Simulation summary

Ta5In in C2/m, V substituting for Ta (site 1 of 3), 1 in 20; r2SCAN meta-GGA; lattice constant a: 4.673 Å; lattice constant b: 13.73 Å; lattice constant c: 3.417 Å; mean distance from the doped site to its 8 nearest neighbours: 2.800 Å; change in volume per atom: -1.057 %
Ti3VC2N2 in C2/m; mBEEF (remark: doubtful: it includes the strain energy of another functional's geometry); formation energy: -1.2 eV/atom
Ge$_6$Mo$_2$Ti in C222, substitutional Si on the Ge site (Si$_\text{Ge}$) (next to 5 Ge, 2 Mo and 3 Ti), site fraction 1/24; vdW-DF2 (remark: doubtful: it includes the strain energy of another functional's geometry); substitution energy: -0.2 eV
Bi$_2$O$_6$Se in Ccce; HSE06 hybrid DFT; formation energy: -0.9 eV/atom
Br$_3$RbV in P6$_3$/mmc, (10$\bar{1}$0) surface, thickness t = 6.3 Å; HSE06 hybrid DFT; largest spin moment on one atom: 2.676 μB
NbMo3N4 in P3m1; PET-MAD-S 1.6 (machine-learned potential); shear modulus (Hill average): 164.1 GPa; Young's modulus (Hill average): 407.2 GPa; elastic constant C11: 439.0 GPa; elastic constant C12: 164.5 GPa; elastic constant C13: 151.4 GPa; elastic constant C33: 550.6 GPa
La$_2$NiO$_6$Pt in C2/m, substitutional Ga on the Ni site (Ga$_\text{Ni}$), site fraction 1/4; r2SCAN+rVV10 (remark: not the ground state; doubtful: the moment doesn't fit the electron count, so bands are partly filled on this k-mesh); calculated widest gap near the Fermi level: 1.304 eV; calculated gap between filled and empty levels: 0.000 eV
Ga$_6$NZr$_{10}$ in P$\bar{3}$1m; r2SCAN meta-GGA; density of states within about 0.4 eV of the Fermi level: 0.750 states/eV per atom